First-principles data

Task: estimate the r²SCAN result for Cu(O2)(SeO3) (P212121).
Answer: elastic constant (C44) 21.3 GPa, elastic constant (C55) 10.1 GPa and elastic constant (C66) 9.8 GPa